DFT results

* one Co atom adsorbed on two Ni monolayers grown pseudomorphically on Cu(100): transition-state theory on RPBE with PBEsol's prefactor (remark: not checked against measurements; the added element's arrangement is assumed) per-path rate constant for hopping in the lowest-barrier direction at 25 °C 1.1 s⁻¹, per-path rate constant for hopping in the lowest-barrier direction at 100 °C 350 s⁻¹, per-path rate constant for hopping in the lowest-barrier direction at 250 °C 260000 s⁻¹, per-path rate constant for hopping in the lowest-barrier direction at 400 °C 1e+07 s⁻¹
* amorphous In-Zn mixed oxide with a molar In-to-Zn ratio of 2:1, In atom (bonded to 6 O at 2.10 to 2.28 Å), sample 6, generated by quenching, no defect introduced: HSE06 on r2SCAN geometries (remark: such values missed their lab check, which had only other elements; a learned potential made the glass) ¹¹⁵In NQCC (C_Q) 93 MHz
* surface reaction CO₂* → CO* + O* on CoAl (110), Al/Co-terminated, carrying 6.6 CO per nm² beforehand, periodic surface cell of 0.91 square nanometres: optB88-vdW//rev-vdW-DF2 (remark: the same calculation in rev-vdW-DF2 missed its lab check on clean surfaces' barriers; the layer rearranges into a higher form than its reference, and a lower one may exist) forward barrier Ea,fwd, referenced to the adsorbed reactant 0.29 eV, reverse activation barrier from the separately adsorbed products 1.72 eV, TS energy shift, covered minus clean surface, gas-referenced 0.30 eV
* Ru(0001) surface with a monolayer of hydrogen adsorbed at fcc hollow sites, N atom (bonded to 3 C and Al) of intact adsorbed AlH3(NMe3), surface coverage 0.99 nm⁻²: r2SCAN on r2SCAN+rVV10 geometries ground-state q_Bader(N) -1.24 e
* zirconium silicide ZrSi₂ in #63, C49 structure, axes c < a < b, in tension along [100], other stresses relaxed: PBEsol (remark: past the first instability in r2SCAN) true tensile stress at 10% strain 16.1 GPa, true tensile stress at 12.5% strain 18.7 GPa, true tensile stress at 15% strain 20.8 GPa, true tensile stress at 17.5% strain 22.4 GPa, true tensile stress at 20% strain 23.1 GPa, true tensile stress at 22.5% strain 22.6 GPa
* tetragonal rutile SnO₂, pair made of zinc on the tin site and aluminum on the tin site, lowest formation energy configuration for each q: r2SCAN (remark: the pair may not be bound; not checked against measurements) Ω_rel for q = -3 with EF at the valence-band maximum -4.2 Å^3, relaxation volume (charge state -3, electron reservoir at the CBM) -29.9 Å^3, ∂E^f/∂ε_biax, (001) plane, tensile ε > 0, q = -3, EF = VBM 13 meV/%, dE_f/dε (uniaxial stress ∥ [100], tensile ε > 0, q = -3, EF = E_VBM) 3 meV/%
* amorphous SiOCN with 11% H (modelled as Si40O40N18C10H14), one triplet O2 molecule, at one cell's bottleneck, in a ring of 12 Si, 5 C, 4 N and 3 O atoms, centred 1.34 Å from the nearest atom of the undisturbed glass, closest contact O to H 2.14 Å: r2SCAN on r2SCAN+rVV10 geometries (remark: not checked against measurements; the glass is a bond-switching model; the search can miss sites where the gas takes an electron or reacts; the barrier is only a lower bound for its path) permeation barrier (highest point on the lowest-barrier path through the glass, relative to the free gas) 0.72 eV, migration energy Em (deepest site to the peak of the lowest-barrier path across the glass) 0.84 eV
* non-crystalline In–Ga–Zn oxide with [In]:[Ga]:[Zn] = 1:3:6, O atom (bonded to 1 Ga and 2 Zn; 3.37 Å from the defect) at interstitial H (charge -1; as a hydroxyl; nearest metals Ga at 2.5 Å, Zn at 2.5 Å, In at 3.0 Å, In at 3.0 Å and Ga at 3.0 Å): LAK on r2SCAN geometries (remark: such values missed their lab check; a learned potential made the glass; it may ionize in a larger cell; metals trap two of the electrons, and in HSE06 such forms are almost never as stable as charge +1) ¹⁷O QCC (C_Q) 4.07 MHz
* alpha-Al2O3 in R-3c, C on Al's site next to Mg on Al's site, charge -1, C1 symmetry, local vibrational mode: the highest of 2, mainly a stretch of O-C: r2SCAN proportion of the vibrational mode's kinetic energy localised on the carbon of the defect 0.70, fractional contribution to the kinetic energy of the mode from one oxygen atom located 1.37 Å from the defect carbon 0.20, fractional contribution to the kinetic energy of the mode from one oxygen atom located 1.41 Å from the defect carbon 0.02, fractional contribution to the kinetic energy of the mode from one oxygen atom located 1.42 Å from the defect carbon 0.02, tilt of the defect C atom's oscillation direction away from the c-axis 86 degrees
* NiSi in Pnma, interstitial P, another low site, P takes a site of Ni and pushes that atom out, P next to 3 Ni and 4 Si, host Ni displaced off the lattice sites, 0.54 Å from the nearest ideal Ni site: r2SCAN P vibrational energy ħω (lowest of three modes, frozen host lattice) 30 meV, second-lowest of the three local vibrational mode energies of P (host atoms fixed) 46 meV, highest vibrational mode energy ħω of P (host atoms fixed) 52 meV
* hydroxylated MgO(111) substrate with 13.1 × 10¹⁴ bridging OH groups/cm², F atom (bonded to 3 Mg of the surface; accepting an H bond from O) of reacted CF2 (split into CHFO (with OH from the slab, with no bond to the surface) and F (on Mg)), surface coverage 1.09 nm⁻²: HSE06 ΔSCF on r2SCAN+rVV10 geometries (remark: its lab check passed, but had no case like this; other products may be lower) F 1s core-level binding energy (CLBE, from the surface's pre-adsorption vacuum level, aligned to one measured peak) 688.54 eV
* amorphous Ga-Zn mixed oxide with a molar Ga-to-Zn ratio of 1:2, Ga atom (neighbours O at 1.83, 1.84, 1.89 and 1.91 Å; nearest metal Zn at 3.09 Å; 4.34 Å from the defect) at an O vacancy with one H 2.1 Å away (charge 0; as H on metal; the missing O was bonded to 1 Ga and 3 Zn; the metals nearest to the vacant site are Ga at 1.7 Å, Zn at 2.1 Å, Zn at 2.4 Å, Zn at 2.4 Å and Zn at 3.3 Å): HSE06 on r2SCAN geometries (remark: not checked against measurements; a learned potential made the glass; it may ionize in a larger cell; this method's Ga and In couplings were 30 to 70% too small in two measured radicals; the isotropic part lacks core polarization; this form is never the stable one in HSE06) isotropic hyperfine parameter for ⁶⁹Ga 117 MHz, principal ⁶⁹Ga hyperfine coupling constant of smallest magnitude 113 MHz, ⁶⁹Ga hyperfine tensor eigenvalue of second-largest magnitude 113 MHz, ⁶⁹Ga HFC tensor principal value of greatest magnitude 123 MHz
* adsorbed SiI₄ on the silicon-terminated (210) surface of HfSi (indexed with b < c < a): r2SCAN+rVV10//rev-vdW-DF2 (remark: the same calculation in rev-vdW-DF2 missed its lab check; an adsorbate has partly split; a pose with a barely broken bond is lower; some starts fell apart, so it may be short-lived) Ead (negative = bound) -3.29 eV, formation energy w.r.t. HI(g) + SiH₄(g) + H₂(g) -6.05 eV
* fluorinated bixbyite In2O3(111), with 3.4 F per nm², reaction In(PEt3)* + 3 F* → In vacancy + InF3(PEt3)(g) at a top In atom (originally bonded to 3 O and 3 F), 1.78 nm² cell: r2SCAN+rVV10 (remark: not checked against measurements; a state may be metastable) desorption energy (E_des) of the etch product 6.05 eV
* monoclinic ZrO₂ in #14, palladium on the zirconium site, spin magnetic moments of 1 and 0 μB in charge states -3 and -4, respectively: HISS (remark: it has rearranged away from the named sites; a lower electronic state was found; the host also self-traps holes; such values missed their lab check) vertical emission energy for recombination of a valence band hole with the defect in charge state -4 3.53 eV
* monoclinic HfO₂(001) after fluorination, with 7.6 F atoms/nm² in bridge sites, F atom (bonded to Hf of the surface) of reacted SiF4 (split into F3Si (on Hf and O) and F (on Hf)), surface coverage 0.95 nm⁻²: r2SCAN+rVV10 (remark: one of several forms of this termination; the surface is metastable, as it has a lower form; other products may be lower) F–Hf bond length to the surface 1.91 angstrom, height along the surface normal, measured from the adsorbate-free slab's topmost heavy atom 0.8 angstrom
* α-SnO in P4/nmm, F on O's site next to interstitial H, charge +2, C1 symmetry, local vibrational mode: the 3rd highest of 3, a bend or wag of H across its bond to O: HSE06 at r2SCAN's lattice vibrational wavenumber in the harmonic approximation using a cell with 72 sites and a single k point 826 cm-1
* polar orthorhombic (Pca21) ZrO₂ with La on 6.25% of the cation sites and Ta on 6.25% of the cation sites, ε = 0% (biaxial), (001) film, Zr₂₈La₂Ta₂O₆₄ SQS supercell, uniform P reversal, spacer and polar layers trading places: LDA (remark: not checked against measurements) energy barrier for polarization reversal 23.9 meV per formula unit, end-point energy difference of the switching path (final minus initial) at fixed dopant arrangement -3.4 meV per formula unit, Ps along c (ΔP/2) 53.9 μC/cm²
* Ru self-diffusion along the coincidence interface of Ru(0001) with Al-terminated α-Al2O3(0001), 3:1 coincidence cell, rotation angle 30°, Al₂O₃ strained by -1.6% and -1.6%: RPBE (remark: the same calculation in r2SCAN missed its lab check; an idealized interface; not relaxed in its magnetic state; the cell's two interfaces act on each other across the thin layer) V_Ru formation energy 1.06 eV
* Si₂H₆* → SiH₃SiH₂* + H* on Br-precovered, Si-terminated tetragonal MoSi₂(112) (6.5 Br/nm²), periodic surface cell of 1.24 square nanometres: RPBE//rev-vdW-DF2 (remark: not checked against measurements; the surface itself rearranges; the layer rearranges into a higher form than its reference, and a lower one may exist; the layer has a lower arrangement that the search missed) reaction energy at infinite separation of the adsorbed species 0.62 eV
* Cl-terminated Ge(001)-(2×1) except at the reaction site, reaction Br* + H* → HBr(g) (recombinative desorption) at the two atoms of one dimer (Ge-Br and Ge-H), 2.56 nm² simulation cell: HSE06-D3(BJ)//r2SCAN+rVV10 with a ωB97M-V cluster correction (remark: not checked against measurements) ΔE_rxn (separated products) 2.19 eV, reaction energy ΔE before by-product desorption, products adsorbed 1.53 eV, desorption energy of the gaseous product 0.65 eV
* amorphous In-Zn mixed oxide with a molar In-to-Zn ratio of 1:1, hydroxyl's O at an O vacancy holding two H (charge +2): r2SCAN (remark: such values missed their lab check; a learned potential made the glass; some sites aren't minima in HSE06; some sites include a lasting rearrangement of the glass) ¹⁷O C_Q magnitude (mean of 7 sites) 4.56 MHz, 7-site minimum of the magnitude of C_Q = eQV_zz/h for O-17 3.70 MHz, largest absolute ¹⁷O quadrupole coupling constant C_Q among 7 sites 5.76 MHz, spread (1 s.d.) in the absolute value of the nuclear quadrupole coupling constant C_Q of ¹⁷O among 7 sites 0.83 MHz
* O vacancy with 2 N in place of 2 O beside it near the interface of orthorhombic Hf0.5Zr0.5O2(100) on amorphous Al2O3, in the amorphous Al₂O₃, 0.7 Å away from interface 1: HISS (remark: one site in one model; shallow levels aren't counted) equilibrium defect charge state for EF at the orthorhombic Hf₀.₅Zr₀.₅O₂ VBM 2 e, thermodynamically stable charge state at EF = E_CBM of orthorhombic Hf₀.₅Zr₀.₅O₂ -2 e
* rutile GeO2 in P42/mnm, Pt on Ge's site, in its lowest form at each charge: r2SCAN (remark: the supercell may bias an open shell's anisotropy; not checked against measurements) ∂E^f/∂ε_biax, (001) plane, tensile ε > 0, q = +1, EF = VBM -39 meV/%, dE_f/dε (uniaxial stress ∥ [100], tensile ε > 0, q = +1, EF = E_VBM) -10 meV/%